a constant relaxation time in r2SCAN with spin-orbit coupling run on SnSrTe2 in Pm, temperature: 300, doping: 20 finished: S (n-type, 10²⁰ cm⁻³, 300 K, constant τ) = -61 μV/K, CRTA Seebeck coefficient α at a p-type carrier density of 10²⁰ cm⁻³ and 300 K = 88 μV/K
spin-polarised G0W0@HSE06 run on FeBiO4 in P2/c, start: HSE06 finished: height of the lowest empty d state above the conduction band bottom from one-shot GW on top of HSE06 = 1.98 eV
DFT (r2SCAN) run on Zn6Au4Ba in P-6m2 finished: average volume per atom = 18.7 Å³ per atom
r2SCAN+U run on nickel metavanadate (NiV2O6) in C2/m, element: O, face: (1 0 -1) finished: surface oxygen vacancy formation energy = 2.58 eV
r2SCAN+rVV10 run on TlHoTe2 in R-3m finished: mass density = 7.70 g/cm^3, decomposition energy (negative if stable) = -52 meV/atom; vs lab value: density = 7.48 g/cm³ (α-NaFeO2 type, X-ray density)
r2SCAN+rVV10 run on Al4CuRb2Si2 in I4/mmm finished: average volume per atom = 22.4 Å³ per atom
hybrid DFT (HSE06) run on SrSnF6 in R-3 finished: calculated smallest direct gap = 7.38 eV
r2SCAN, with faces that a learned potential relaxed and DFT didn't run on GaFe4Te in P-62m finished: E_f (5 nm NP, from slabs relaxed by MLIP, not DFT) = 0.207 eV per atom
DFT (r2SCAN) run on SnBe2SiAs4 in Pc finished: average volume per atom = 20.6 Å³ per atom
DFT (r2SCAN) run on Au4CuRb in Cmmm finished: magnetic moment = 0.00 Bohr magnetons per atom
DFT (r2SCAN) run on Mg2Sn3O8 in P63mc finished: ΔE_f = -2.15 eV per atom
DFT (r2SCAN) run on rock-salt InAs in Fm-3m finished: ΔE_f = -0.15 eV per atom; vs lab value: InAs (F-43m): formation enthalpy = -58.6 kJ/mol (298 K)
DFT (r2SCAN) run on Li12Ag36Po5Te2 in P-3 finished: ΔE_f = -0.33 eV per atom
DFT (PBEsol) run on GaOsMo5Si in P4mm finished: average volume per atom = 14.6 Å³ per atom
DFT (r2SCAN) run on (401)-oriented GaBe2Si2N5 surface in C222_1 (remark: may be polar) finished: surface energy γ = 2.74 J m⁻²
DFT (r2SCAN) run on (103)-oriented Cu2CaSi2 surface in I4/mmm finished: work function φ = 3.92 eV
DFT (r2SCAN) run on Sc7HfW11SbO48 in P1 finished: mass density = 4.52 g/cm^3, decomposition energy (negative if stable) = 28 meV/atom, energy of cohesion = 6.57 eV per atom
B3LYP run on InCu15AgB15S32 in P-4 finished: ΔE_f = -0.42 eV per atom
DFT (r2SCAN) run on Ag8NbP7N16 in C2, (101) surface (remark: may be polar) finished: surface energy γ = 1.44 J m⁻²
r2SCAN+rVV10 run on Sn2SrP2 in R-3m finished: magnetic moment = 0.00 Bohr magnetons per atom
rev-vdW-DF2 run on SnCuBiO2S in P4/nmm finished: mass density = 7.52 g/cm^3
DFT (r2SCAN) run on V3GdO6 in P2_12_12_1 finished: magnetic moment = 0.25 Bohr magnetons per atom
r2SCAN+D4 run on Ra2S in P-3m1 finished: bulk modulus B_0 = 17 GPa
DFT (r2SCAN) run on CsGa4O(OH)3F8 in Pm finished: ΔE_f = -2.35 eV per atom
DFT (r2SCAN) run on Chevrel-phase lanthanum molybdenum sulfide finished: bulk modulus B_0 = 89 GPa
DFT (r2SCAN) run on Zr9Na2C6O6 in C2/m finished: ΔE_f = -1.99 eV per atom
hybrid DFT (HSE06) run on langasite-type BNGS finished: calculated band gap E_g = 5.21 eV
DFT (r2SCAN) run on Ta2Zr3Hf3O6N2S8 in P1 finished: bulk modulus B_0 = 152 GPa
DFT (r2SCAN) run on Ru2Tm5 in C2/c finished: average volume per atom = 24.2 Å³ per atom
DFT (r2SCAN) run on Au2TaTi2N2 in P6_3/mmc finished: average volume per atom = 13.2 Å³ per atom
DFT (r2SCAN) run on ZnSc3InGa4TiO15 in C2/m, (100) surface finished: E_ads(H2O) = -0.76 eV
DFT (r2SCAN) run on Zn3Cs2S4 in Ibam finished: average volume per atom = 25.8 Å³ per atom